Simulation summary

## FeBi2 (I4/mcm), (101) surface, 8.7 Å film
DFT (r2SCAN) results
net magnetic moment: 0.88 μB per atom

## MnPd4Al5(110) slab (P4/mmm), 6.4 Å film
hybrid DFT (HSE06) results
net magnetic moment: 0.40 μB per atom

## FeCo4Ni7(001) slab (P-1), 6.0 Å film
DFT (PBEsol) results
net magnetic moment: 1.22 μB per atom

## BaOsCoO6(11-20) slab (P312), 5.1 Å film
HSE12 results
net magnetic moment: 0.33 μB per atom

## Mn2FeCo, film with its surfaces parallel to the (11-20) planes, about 7 Å thick, with Cr for the outermost Mn
DFT (LDA) results
remark: doubtful
net magnetic moment: 0.78 μB per atom

## EuHfS3(001) slab (Pnma), 12.9 Å film
DFT (r2SCAN) results
net magnetic moment: 1.40 μB per atom

## KRuPb2O6 (P21/c)
DFT (r2SCAN) results
remark: doubtful
net magnetic moment: 0.16 μB per atom

## Ca2CuFeO3S, film with its surfaces parallel to the (100) planes, about 8 Å thick
optPBE-vdW results
net magnetic moment: 0.54 μB per atom

## Mn7P4 (P-6m2)
DFT (PBEsol) results
net magnetic moment: 1.07 μB per atom

## MnCo3(100) slab (I4/mmm), 6.9 Å film
hybrid DFT (HSE06) results
net magnetic moment: 2.38 μB per atom

## Ni9Al2Ga (P4/mmm)
DFT (PBEsol) results
net magnetic moment: 0.17 μB per atom

## FeCoNi5Pt (Immm)
rVV10 results
net magnetic moment: 1.00 μB per atom

## PtNi2, film with its surfaces parallel to the (001) planes, about 11 Å thick
DFT (PBEsol) results
net magnetic moment: 0.61 μB per atom

## Cr4Fe5(110) slab (I4/mmm), 11.8 Å film
mBEEF results
net magnetic moment: 1.31 μB per atom

## Pt2NiZn(100) slab (I4/mmm), 5.8 Å film
WC results
net magnetic moment: 0.20 μB per atom

## MgTm (Pm-3m)
PBEsol+SOC results
net magnetic moment: 0.54 μB per atom

## EuFCl(100) slab (P4/nmm), 4.0 Å film
hybrid DFT (HSE06) results
net magnetic moment: 2.33 μB per atom

## Pd5Ni (R32), (10-10) surface, 6.7 Å film
vdW-DF2 results
net magnetic moment: 0.45 μB per atom

## Co2PdNi(100) slab (I-4m2), 7.3 Å film
DFT (PBEsol) results
net magnetic moment: 1.20 μB per atom

## CuTa2O6 (copper(II) tantalate) (P-1)
r2SCAN+D3(BJ)-ATM results
remark: not the ground state
net magnetic moment: 0.11 μB per atom

## MnFeAl2(110) slab (Fm-3m), 4.1 Å film
DFT (PBEsol) results
net magnetic moment: 1.14 μB per atom

## Sc3RuCo2Sn3 (P-62m)
BEEF-vdW results
net magnetic moment: 0.05 μB per atom

## IrCo2Al(110) slab (P4/mmm), 5.5 Å film
DFT (PBEsol) results
net magnetic moment: 0.33 μB per atom

## SrCuO2, (100) film, about 9 Å thick, with Ni for the outermost Cu
optB88-vdW results
net magnetic moment: 0.07 μB per atom

## La3IrNi2Zn3, film with its surfaces parallel to the (10-10) planes, about 12 Å thick (on the ordered crystal's own axes), with Pr for the outermost La
DFT (PBEsol) results
net magnetic moment: 0.27 μB per atom

## Sr2LaFe3O9 (P-3m1)
SCAN results
net magnetic moment: 0.80 μB per atom

## L12 Fe3Ni (Pm-3m)
DFT (r2SCAN) results
net magnetic moment: 2.17 μB per atom

## VPd3 (P63/mmc)
MVS results
net magnetic moment: 0.34 μB per atom

## Lu6IrO12 (R-3)
mBEEF results
net magnetic moment: 0.16 μB per atom

## PuPd2Si2 (I4/mmm)
OFR2 results
remark: not the ground state
net magnetic moment: 1.01 μB per atom

## KLiTiCrSe4 (P2/m)
DFT (PBEsol) results
net magnetic moment: 0.50 μB per atom

## Co3Tl2O8 (C2/m)
OFR2 results
net magnetic moment: 0.07 μB per atom